Simulation summary

Compound  Symmetry  Method  Wavelength of the dip in R(λ) [nm]  Reflectance at the dip minimum [%]
PuAlSiH  P-6m2  r2SCAN  630  43
hexagonal Pt2HfAl  P6_3/mmc, hexagonal  r2SCAN  520  33